Simulation summary

1. CoAl3 intermetallic in P4/mmm, no. 123: GGA-PBEsol DOS within ~0.2 eV of E_F 0.442 states/eV per atom
2. face-centered cubic Zr, (111) surface, slab thickness = 7.7 Å: r²SCAN DOS within ~0.2 eV of E_F 1.686 states/eV per atom
3. lithium silver palladium hydride (LiAg3Pd2H4) in Amm2, no. 38: GGA-PBEsol DOS within ~0.2 eV of E_F 0.148 states/eV per atom
4. calcium beryllium germanide (CaBe2Ge2) in P4/nmm, no. 129, (100) surface, slab thickness = 12.1 Å: GGA-PBE DOS within ~0.2 eV of E_F 0.217 states/eV per atom